DFT results

Crystal & Method & Interface energy [J/m²] \\
\hline
TiSi2/Si(111) stack, with interfacial H & DFT-r2SCAN & 1.34 \\
Zr5Te4/SiGe(100) stack & DFT-r2SCAN & 0.72 \\
WSi2/Si(100) stack, with interfacial Ba & DFT-r2SCAN & 1.61 \\
Hf5Si3/InAlAs2(001) stack & DFT-r2SCAN & 0.29 \\
ErSi/ZnS(001) stack & DFT-r2SCAN & -1.02 \\
VGe2/AlP(001) stack & DFT-r2SCAN & 1.20 \\
HfSn on InAlP2(110) & DFT-r2SCAN & 0.07 \\
PtSi/Cd2SeTe(001) stack & DFT-r2SCAN & 0.78 \\
Zr2Pd/AlN(10-10) stack & DFT-r2SCAN & 1.11 \\
Zr2Pd/ZnO(000-1) stack & DFT-r2SCAN & -4.38 \\
W5Si3 on AlSb(110) & DFT-r2SCAN & 1.48 \\
Mo/diamond(111) stack & DFT-r2SCAN & 3.44 \\
HfAl3/3C-SiC(110) stack & DFT-r2SCAN & 2.30 \\
HfGe/AlGaN2(0001) stack & DFT-r2SCAN & 1.81 \\
Na/AlSb(110) stack & DFT-r2SCAN & -1.20 \\
Sc3Si5 on Si(110), with segregated Ag & DFT-r2SCAN & 0.83 \\
Zr5Te4 on 4H-SiC(000-1) & DFT-r2SCAN & 1.88 \\
Rh2Ge on AlP(110) & DFT-r2SCAN & 0.44 \\
Nb5Si3 on InAs(001) & DFT-r2SCAN & 0.54 \\
Au3In/SiGe(100) stack & DFT-r2SCAN & 0.36 \\
La2Sb on Cd2SeTe(110) & DFT-r2SCAN & -1.73 \\
InBi/GaN(000-1) stack & DFT-r2SCAN & 1.32 \\
NiAs/GaAs(110) stack & DFT-r2SCAN & 0.94 \\
NbB2/6H-SiC(0001) stack & DFT-r2SCAN & 1.36 \\